[RPBE + harmonic transition-state theory on rescaled rev-vdW-DF2 geometries and vibrations] H penetration into IrAl(110) (Al/Ir termination), the most weakly bound atom of an adsorbed layer of 9.8 H atoms/nm² (5 per cell), with the others left on the surface, from its most stable site on the surface to that up to 2.15 Å deep, no tunneling (remark: not checked against measurements; the saddle leads to a state with another adatom moved): decadic logarithm of the 200 °C rate coefficient in s⁻¹ = -1.4, decadic logarithm of the 300 °C rate coefficient in s⁻¹ = 1.1, decadic logarithm of the 400 °C rate coefficient in s⁻¹ = 2.9
[scalar-relativistic r²SCAN] manganese–technetium neutral-atom pair in isolation, lowest electronic state found, positive if the Tc end is positive: electric dipole moment at an internuclear distance of 1.2 Å = -0.16 D, electric dipole moment at an internuclear distance of 1.3 Å = -0.02 D, electric dipole moment at an internuclear distance of 1.4 Å = 0.11 D, electric dipole moment at an internuclear distance of 1.5 Å = 0.27 D, electric dipole moment at an internuclear distance of 1.6 Å = 0.36 D, electric dipole moment at an internuclear distance of 1.8 Å = 0.62 D